Simulation summary

formula  case  method  remark  result
reaction NiCl2* → NiCl* + Cl* on Ni-terminated δ-Ni2Si(100) (axes b < a < c) precovered with 5.7 Cl per nm²  supercell area of 1.05 nm²  rev-vdW-DF2  this method missed its lab check on clean surfaces' barriers; an adsorbed state may be short-lived; the saddle has no imaginary mode on a rigid slab  reverse activation barrier from the separately adsorbed products 0.82 eV
the reaction SiH2Cl2* → SiHCl2* + H* on Si-terminated PtSi(011) (axes b < a < c) precovered with 3.8 CH3 per nm²  1.58 nm² cell  RPBE//rev-vdW-DF2  -  reverse activation barrier from the separately adsorbed products 1.50 eV; energy of the transition state relative to the gas-phase reactant 0.56 eV; energy of the transition state less that on the clean surface, both relative to the gas 0.00 eV